DFT results

α-cristobalite SiO$_2$(101) with surface Si-H at 4.9 per square nanometre, Cl atom (bonded to Al; one of 3 alike) of intact adsorbed AlCl3, 0.61 nm⁻² coverage by r2SCAN ΔSCF on r2SCAN+rVV10 geometries (remark: its lab check passed, but had no case like this) => binding energy E$_b$ of the chlorine 2p3/2 level with respect to the vacuum level of the surface without adsorbates (calibrated to one measured line) 204.41 eV
clean (001)-oriented monoclinic HfO$_2$ surface, Cl atom (bonded to Cl, and to O and Hf of the surface) of intact adsorbed Cl2, 0.95 nm⁻² coverage by r2SCAN ΔSCF on r2SCAN+rVV10 geometries (remark: its lab check passed, but had no case like this; the surface is metastable, as it has a lower form; partly dissociated, with a bond stretched by over 18%; at best metastable, as a reacted form is lower; a bond of the surface opens; less sure, as electrons probably drifted into a level that the hole pulls down) => binding energy E$_b$ of the chlorine 2p3/2 level with respect to the vacuum level of the surface without adsorbates (calibrated to one measured line) 206.55 eV